Within DFT-r2SCAN, YCu11Si in C2/m is found to have a states at the Fermi level per eV per atom of its element (Y 4d) of 0.81, a states at the Fermi level per eV per atom of its element (Cu 3d) of 0.098 and a states at the Fermi level per eV per atom of its element (Si 3p) of 0.38.
Sr5Ga2As in I4/mcm was studied in DFT-r2SCAN, where its states at the Fermi level per eV per atom of its element (Sr 4d) equals 0.35, its states at the Fermi level per eV per atom of its element (Ga 4s) equals 0.011, its states at the Fermi level per eV per atom of its element (Ga 4p) equals 0.59, its states at the Fermi level per eV per atom of its element (As 4s) equals 0.003 and its states at the Fermi level per eV per atom of its element (As 4p) equals 0.046.
Within DFT-r2SCAN, SrRuIrSn2 in P4/nmm is found to have a states at the Fermi level per eV per atom of its element (Sr 4d) of 0.32, a states at the Fermi level per eV per atom of its element (Ru 4d) of 1.08, a states at the Fermi level per eV per atom of its element (Ir 5d) of 0.63, a states at the Fermi level per eV per atom of its element (Sn 5s) of 0.052 and a states at the Fermi level per eV per atom of its element (Sn 5p) of 0.39.
Within DFT-r2SCAN, Fe5Co6Ir in Cmmm is found to have a states at the Fermi level per eV per atom of its element (Fe 3d) of 0.45, a states at the Fermi level per eV per atom of its element (Co 3d) of 0.37 and a states at the Fermi level per eV per atom of its element (Ir 5d) of 0.96.